amorphous Al2O3 film on amorphous In3GaZn2O8, O atom (bonded to 3 Al at 1.83 to 2.13 Å and 1 In at 2.36 Å; 2.3 Å from the defect's centre; 2.0 Å into the amorphous Al2O3 from the interface) at an O vacancy (charge 0; 1.2 Å into the amorphous Al2O3 from the interface) in a stack / hybrid DFT (HSE06) (remark: one small model of the interface) / q_IAO(O) in the ground state: -0.85 e
amorphous HfO2 on amorphous In2O3, O atom (bonded to 3 In at 2.02 to 2.05 Å; 3.1 Å from the defect's centre; 3.0 Å into the amorphous In2O3 from the interface) at an In vacancy with added 3 H (charge +2; 3.5 Å into the amorphous In2O3 from the interface) in a stack / hybrid DFT (HSE06) (remark: one small model of the interface; includes a wider rearrangement of the stack) / q_IAO(O) in the ground state: -0.84 e
amorphous HfO2 film on amorphous Al2O3, O atom (bonded to 3 Al at 1.77 to 1.81 Å; 2.0 Å from the defect's centre; 3.0 Å into the amorphous Al2O3 from the interface) at an O vacancy (charge +2; 4.2 Å into the amorphous Al2O3 from the interface) in a stack / hybrid DFT (HSE06) (remark: one small model of the interface; includes a wider rearrangement of the stack) / q_IAO(O) in the ground state: -0.88 e
GeO2/Ge(001), O atom (bonded to 2 Ge at 1.72 to 1.76 Å with an angle of 152°; 1.7 Å from the defect's centre; 5.3 Å into the amorphous GeO2 from the other interface) at a Ge dangling bond (backed by three O) (charge +1; 4.4 Å into the amorphous GeO2 from the interface) in a stack / hybrid DFT (HSE06) (remark: one small model of the interface; atoms move off their sites) / q_IAO(O) in the ground state: -0.83 e